DFT-r2SCAN predicts that a (110) slab of SnMg8 (Cmcm, #63) has a vacuum work function of 3.85 eV.
r2SCANh predicts that Bi3GaNb12O36 (Cm) has a heat of formation of -2.61 eV atom⁻¹.